Computed values

Compound & Symmetry & Case & Theory & Remark & Result \\
\hline
monoclinic HfO2 & P21/c & W on Hf's site next to interstitial H, charge +1, spin 1, about C1 symmetry, nucleus: H with 1 O at 0.98 Å and 1 Hf at 2.35 Å, part of the defect, 2.57 Å from the atom with the most spin & DD-PBE0 on HSE06 geometries & - & ¹H isotropic hyperfine coupling constant 9.18 MHz; ¹H anisotropic hyperfine constant b (A∥ = a + 2b) 3.99 MHz; spin density integrated over the atom's Voronoi cell 0.017 electrons \\
aqueous-phase first transition state for Si-O bond cleavage of Si(OSiH₃)₃-OSiH₃, a SiO₂ cluster model, by HF₂⁻ in the presence of NH₄⁺ & - & 3 further explicit waters, etchant at 1 mol/L, its parts already together, associative path; at this point: Si-F forms & B3LYP-D4/C-PCM & - & Si–O(leaving group) distance 1.645 Å; absolute value of the imaginary frequency 130 cm^-1; d(Si–F) of the forming bond 2.211 Å; bond angle between the attacking and departing groups 81 deg \\
CH₃F on Si-terminated Mo₅Si₃(110) & - & - & detailed balance with unit sticking on rev-vdW-DF2 & this method missed its lab check on binding energies & log10(k_des/s⁻¹) at 200 °C 12.3; log10(k_des/s⁻¹) at 300 °C 12.4; log10(k_des/s⁻¹) at 400 °C 12.5 \\
Au interface diffusion at the Rh(111) ∥ α-Al₂O₃(0001) CSL interface (Al-terminated) & - & 3:1 surface unit cells, twist angle 30°, in-plane strain in Al₂O₃ of -2.2% and -2.2% & DFT (r2SCAN) & this method missed its lab check; an idealized interface; the cell's two interfaces act on each other across the thin layer & Arrhenius activation energy for diffusion along [-101], including any point-defect formation term 2.53 eV; Arrhenius activation energy for diffusion along [1-21], including any point-defect formation term 2.53 eV; activation energy difference relative to bulk diffusion, along the easiest direction -0.91 eV; Qgb,min − Q_bulk + E_seg -1.16 eV \\
a-InGaZnO (In:Ga:Zn = 2:1:2) & - & In atom (with a share of the trapped electrons; neighbours O at 2.08, 2.10 and 2.12 Å; nearest metal Zn at 2.56 Å; 5.11 Å from the defect) at interstitial H (charge -1; as a hydroxyl; nearest metals Zn at 2.6 Å, Zn at 2.7 Å, In at 2.7 Å, Ga at 3.0 Å and Zn at 3.2 Å) & LAK ΔSCF on r2SCAN geometries & not checked against measurements; a learned potential made the glass; it may ionize in a larger cell; metals trap two of the electrons, and in HSE06 such forms are almost never as stable as charge +1; includes a lasting rearrangement of the glass; without the cell's charged background, about 0.2 eV higher per unit of positive charge & EB(In 3d) − ⟨EB(In 3d, defect-free film)⟩ -0.70 eV \\
gas-phase reaction of Rh(hfac)(CO) with CH₄ to give RhH(hfac)(CH₃)(CO) & - & hfac: hexafluoroacetylacetonate & PBE0-D3(BJ)//ωB97X-D3(BJ) & the same calculation in ωB97M-V missed its lab check on transition metals' reaction enthalpies; a species has a lower, rearranged form & molar reaction enthalpy ΔrH at T = 298 K -41.2 kJ/mol \\
amorphous In-Ga oxide (In:Ga = 1:5) & - & H atom (neighbours Ga at 1.54 Å (which has 3 O); nearest O at 2.56 and 2.64 Å) at interstitial H (charge -1; as H on metal; nearest metals Ga at 1.5 Å, Ga at 3.0 Å, Ga at 3.0 Å, Ga at 3.2 Å and Ga at 3.3 Å) & LAK on r2SCAN geometries & such values missed their lab check, which had only other elements; a learned potential made the glass; usually not the lowest form at this charge & nuclear quadrupole coupling constant C_Q of ²H 0.083 MHz; quadrupolar asymmetry parameter ηQ 0.02 \\
V_O in a-In-Sn-Zn-O (In:Sn:Zn = 1:1:1) & - & site mean, EF set to the CBM, μ = ½E(O₂) & HSE06 (relaxed in HSE06) & a learned potential made the glass; not checked against measurements; some of its traps are shallow in r2SCAN, and may ionise in a larger cell & energy required to form the defect in charge state 0 3.34 eV \\
HOAc on an otherwise adsorbate-free Au(111) facet & - & molecularly adsorbed at 0.86 per nm² & r2SCAN+rVV10 & this method missed its lab check; the real surface's reconstruction is left out & energy of adsorption, negative when adsorption is favorable -0.52 eV \\
amorphous ternary oxide containing indium and gallium in a mole ratio of 2 to 1 & - & In atom (with a share of the trapped electrons; neighbours O at 2.18, 2.24 and 2.31 Å; nearest metal Ga at 3.09 Å; 2.82 Å from the defect) at interstitial H (charge -1; as a hydroxyl; nearest metals Ga at 2.3 Å, In at 2.4 Å, In at 2.5 Å, In at 2.7 Å and In at 2.8 Å) & r2SCAN ΔSCF & not checked against measurements; a learned potential made the glass; it may ionize in a larger cell; metals trap two of the electrons, and in HSE06 such forms are almost never as stable as charge +1; without the cell's charged background, about 0.2 eV higher per unit of positive charge & EB(In 3d) − ⟨EB(In 3d, defect-free film)⟩ -0.71 eV \\
a-InGaZnO (In:Ga:Zn = 1:2:1) & - & In atom (bonded to 5 O; 3.99 Å from the defect) at an O vacancy (charge 0; the missing O was bonded to 1 In, 1 Ga and 1 Zn; nearest metals Ga at 1.7 Å, In at 1.8 Å, Zn at 1.9 Å, Ga at 3.7 Å and In at 4.0 Å) & DFT (r2SCAN) & not checked against measurements; a learned potential made the glass; with the core hole its sign may differ & initial-state In 1s binding energy relative to the average for indium in the defect-free film 0.25 eV; initial-state In 1s core-level shift (CLS) from the same atom's binding energy in the pristine structure 0.12 eV \\
ferroelectric Pca2_1 Hf₀.₅Zr₀.₅O₂(001) film sandwiched between O-terminated RuO₂(100) electrodes under short-circuit conditions & - & 8 cation planes thick, ordered alloy, rutile RuO2 strained to fit the film, abrupt single-domain model, polarization counted from cubic fluorite, with 1 O added for each outermost cation at its top interface, polarized toward the top interface & r2SCAN+rVV10 & not checked against measurements; an energy is sensitive to spin; the reference film became distorted at an interface; includes any change in the interface's reconstruction & energy relative to the stoichiometric interface (O₂ reference at 0 K, uncorrected) -0.13 eV per O added \\
wurtzite GaN & P63mc & Ca on Ga's site next to Cd on Ga's site, in its lowest form at each charge & DD-r2SCAN & the spin is unsure; not checked against measurements & P_min (q = 0), lowest principal value of the elastic dipole tensor Pij (P > 0 for expansion) 19.7 eV; second-largest principal component of the elastic dipole tensor for charge state 0 (positive if the defect expands the lattice) 28.5 eV; largest eigenvalue of the defect force-dipole tensor at charge 0 (positive when the defect expands the lattice) 29.1 eV \\
exchange reaction ReF₆(g) + SiH(CH₃)₃(g) → ReHF₅(g) + SiF(CH₃)₃(g) & - & - & PW6B95-D3(BJ)//ωB97X-D3(BJ) & not checked against measurements; part of the path wasn't followed, so the barrier may be higher; strong spin-orbit coupling is left out & enthalpy of the doublet transition state relative to the separated reactants at 298 K 27.6 kJ/mol \\
α-quartz silica & P3₂21 & Ga_Si–S_O complex, charge 0, spin 1/2, about C1 symmetry, nucleus: O with 2 Si at 1.62 Å, 3.08 Å from the atom with the most spin & hybrid DFT (HSE06) & - & ¹⁷O HFC principal value Aii (lowest in magnitude) -8.54 MHz; principal component of A(¹⁷O) with the second-largest magnitude -8.57 MHz; largest-magnitude principal value of the ¹⁷O hyperfine tensor -19.3 MHz; core-polarization contribution to the ¹⁷O isotropic hyperfine coupling constant 2.61 MHz \\
boron nitride (BN) & - & N primary knock-on atom (PKA), h-BN structure, bonded to 3 B, 192-atom cell, 0 K, r2SCAN+rVV10 lattice parameters, PKA direction [0.16 -1 0.84 0.47] in four-index notation, 60° off-bond, 1.0 Å impact parameter on the N atom 4.2 Å ahead, individual trajectory, recoil energy 24.8 eV & r2SCAN molecular dynamics & - & PKA displacement magnitude Δr(t = 2.43 fs) 0.44 Å; PKA displacement magnitude Δr(t = 3.66 fs) 0.65 Å; PKA displacement magnitude Δr(t = 5.6 fs) 0.96 Å; PKA displacement magnitude Δr(t = 7.7 fs) 1.26 Å; PKA displacement magnitude Δr(t = 11.66 fs) 1.74 Å; PKA displacement magnitude Δr(t = 17.53 fs) 2.31 Å \\
reaction Ta((CH3)3CN)(N(CH3)2)2(NH2)* → Ta((CH3)3CN)(N(CH3)2)2* + NH2* on N-terminated ε-TaN(10-11) & - & - & harmonic transition-state theory on RPBE//rev-vdW-DF2 & the barrier may be far too high, as the path may not begin at the reactant's lowest pose & log10 of the forward rate coefficient in s⁻¹ at 200 °C 2.5; log10 of the forward rate coefficient in s⁻¹ at 300 °C 4.5; log10 of the forward rate coefficient in s⁻¹ at 400 °C 5.9; lg(k_rev/s⁻¹) at 300 °C, site-normalised, unit coverages -6.0 \\
the second intermediate in the aqueous cleavage of the Ge-O bond of Ge(OH)-OGeOH (a cluster model of GeO) by acid hydrolysis with H3O⁺ & - & 3 further explicit waters, etchant at 1 mol/L, associative path; at this point: adduct & ωB97M-V/SMD//B3LYP-D4 & - & Wiberg bond order between the central Ge and the leaving O 0.49; IAO net charge q(Ge) of the central atom 0.92 e; IAO-derived partial atomic charge on the O being displaced -0.76 e \\
germanium (Ge) & - & Si_Ge–Hᵢ complex, at the measured lattice, charge 0, spin 1/2, about C3v symmetry, nucleus: Ge with 4 Ge at 2.43 to 2.45 Å, 3.71 Å from the atom with the most spin, mean of 3 alike & hybrid DFT (HSE06) & this charge is never the stable one; probably depends on the cell's size & spin density integrated over the atom's Voronoi cell 0.016 electrons; s-orbital spin population in the atom's PAW sphere 0.004 electrons; d-orbital spin population in the atom's PAW sphere 0.002 electrons \\
single antimony atom on the (110) face of copper & - & - & r2SCAN+rVV10 & - & energy change on exchange with a top-layer atom 0.500 eV \\
amorphous ternary oxide containing indium and gallium in a mole ratio of 3 to 1 & - & O atom (neighbours In at 2.17 Å (which has 5 O), In at 2.19 Å (5 O), In at 2.26 Å (4 O), In at 2.32 Å (5 O); 2.41 Å from the defect) at an O vacancy (charge 0; the missing O was bonded to 3 In; nearest metals In at 1.6 Å, In at 1.8 Å, In at 2.3 Å, Ga at 3.6 Å and In at 3.8 Å), 1 eV broadening applied, energy calibrant: measured ZnO peak & LAK with a full core hole on r2SCAN geometries & such values missed their lab check; a learned potential made the glass & leading-edge position of the O K-edge XAS at σ_abs = 0.25 Mb 531.06 eV; spectral centroid Ec of the oxygen K-edge absorption in the range 528 to 548 eV 537.84 eV; 1st peak energy in O K-XANES (of 5 peaks) 532.6 eV; O K-edge absorption peak energy (2nd of 5 peaks) 535.2 eV; E_peak (O K-edge absorption, peak 3 of 5) 538.8 eV; O K-edge XAS peak position (4th of 5 peaks) 543.7 eV \\
beta-silicon nitride & - & Ge_Si–Hᵢ complex, total magnetic moment 0 μB for q = +1 and 1 μB for q = 0 & DD-r2SCAN + one-dimensional multiphonon theory with HSE06 coupling & it has rearranged away from the named sites; one charge is never the lowest (negative U); one vibration describes it poorly; the carrier changes its orbital on the way; such values missed their lab check badly, and real capture can be far faster & σp (direct multiphonon, 300 K, q = 0) 2.1e-20 cm² \\
dissociation of [Mn(C₂HO₄)(H₂O)₄]⁺ into [Mn(C₂O₄)(H₂O)₄] and H⁺ in aqueous solution & - & ligand, in any protonation state: oxalate & PBE0-D3(BJ)/SMD//B3LYP-D4 with no outer waters and a literature proton hydration energy & the same calculation in ωB97M-V/SMD missed its lab check; the method's mean absolute error on like measurements is 4.1 log units & pKa value at 25 °C 1.2 \\
atomic Cl adsorbed on Ni-terminated δ-Ni2Si(100) (axes b < a < c) precovered with 5.7 Cl per nm² & - & supercell area of 1.05 nm² & r2SCAN+rVV10//rev-vdW-DF2 & the same calculation in rev-vdW-DF2 missed its lab check on clean surfaces & Ead (negative = bound) -3.39 eV; shift in adsorption energy vs. the clean surface (positive if weaker) 0.29 eV \\